Calculated properties

rearranged bare monoclinic ZrO2(001) after replacement of 0.9 O/nm² with 2 Cl each (1.07 nm² surface cell) was studied in rev-vdW-DF2//r2SCAN+rVV10, where its shift of the vacuum level from the unmodified surface (against the potential deep in the slab) equals 0.29 eV.
Within PBEsol on r2SCAN geometries, indium diffusion by exchange with a vacancy in MoN (#62) (replacing molybdenum, paired with a molybdenum vacancy, with b < c < a) (remark: the same calculation in r2SCAN missed its lab check; the perfect host can distort, which makes this less sure; a structure wasn't relaxed in its final electronic state) is found to have an activation energy of diffusion at a fixed vacancy concentration of 2.68 eV.
Within RPBE ΔSCF on r2SCAN+rVV10 geometries, a C atom (in C6H19N2Si, which has no bond to the surface; bonded to 3 H and N; C-N 1.49 Å; one of 3 alike) of reacted SiMe2(NMe2)2 (turned into C6H19N2Si (with H from the slab, with no bond to the surface)) on TiN(111), with a full layer of O in the places of the next N, and H on one O in three (coverage 1.08 per nm²) (remark: not checked against measurements; an idealized termination; other products may be lower; the hole is probably overscreened in this small cell; a charge-transfer final state, so the main line may lie higher) is found to have a core-level C 1s binding-energy shift (relative to C bonded to 3 H and N in gaseous SiMe2(NMe2)2, after adding the adsorbate-free surface's work function) of -0.21 eV.
The boron–boron complex (B_Si–B_C) in zincblende SiC (3C polytype, charge -1, C3v symmetry, atom: the defect's B nearest to Si, with 3 Si and 1 B as neighbours) was studied in DFT-r2SCAN, where its single-atom (Einstein) wavenumber (stiffest axis, with all other atoms held) equals 776 cm-1, its single-atom (Einstein) wavenumber (middle axis, with all other atoms held) equals 774 cm-1 and its single-atom (Einstein) wavenumber (softest axis, with all other atoms held) equals 539 cm-1.